monoclinic Ga$_2$InScO$_6$ (space group Cm, no. 8), +2% equibiaxial strain in (001), other strain components zero; DFT (LDA); calculated smallest direct gap: 1.460 eV